First-principles data

NbAl2C3 in P63/mmc
functional: r2SCAN+rVV10
ρ$_{calc}$: 4.48 g/cm^3
E$_{compound}$ − E$_{competing}$ phases: 96 meV per atom
cohesive energy per atom: 6.49 eV atom⁻¹
density of states at the Fermi energy: 0.09 per eV per atom